DFT results

According to DFT (PBEsol), LuMgInGa (Pmmm, No. 47) has a mean atomic volume of 20.6 Å³ per atom.

At the r2SCAN+rVV10 level, tin dibromide (SnBr2) (Pnma, No. 62) shows a mean atomic volume of 30.8 Å³ per atom.

According to r2SCAN meta-GGA, Sc2CuAl (Fm-3m) has a mean atomic volume of 18.5 Å³ per atom.

At the DFT (PBE) level, NaZrS2 (P63/mmc) shows a mean atomic volume of 20.0 Å³ per atom.

According to r2SCAN+rVV10, CsTlF3 (Fm-3m) has a mean atomic volume of 21.4 Å³ per atom.

According to DFT (PBEsol), PbSmO(BO3) (Amm2, No. 38) has a mean atomic volume of 14.1 Å³ per atom.

According to r2SCAN meta-GGA, Pd6Si2P (P-62m, No. 189) has a mean atomic volume of 14.1 Å³ per atom.

At the r2SCAN meta-GGA level, YBe3Al (I-4m2, No. 119) shows a mean atomic volume of 14.4 Å³ per atom.

According to r2SCAN+U, Li2Co5AlO8 (Immm) has a mean atomic volume of 9.2 Å³ per atom.

According to r2SCAN meta-GGA, Sc2In (P6_3/mmc, No. 194) has a mean atomic volume of 23.0 Å³ per atom.

At the DFT (PBEsol) level, Cs3PtAu2 (P63/mmc) shows a mean atomic volume of 36.6 Å³ per atom.

At the vdW-DF-cx level, GeSiBr (P-3m1, No. 164) shows a mean atomic volume of 25.9 Å³ per atom.